PdPt3Si2 (C222, #21) was studied in OFR2, where its heat of formation equals -0.7 eV atom⁻¹.

Within DFT (LDA), Ba2SnPbO6 (C2/m) is found to have a calculated VBM–CBM gap of 0.5 eV.

Within DFT (LDA), Al7CuCa2 (P4mm, #99) is found to have a heat of formation of -0.3 eV atom⁻¹.

ordered In0.5Al0.5Sb (P3m1, #156) ((11-20) in-plane biaxial strain of +4.5%, no out-of-plane cell relaxation) was studied in DFT-r2SCAN, where its mean nearest-neighbour (NN) spacing equals 2.800 Å, its shortest Sb–neighbor distance in the first coordination shell equals 2.780 Å and its longest Sb–X distance (X = first-shell neighbor) equals 2.958 Å.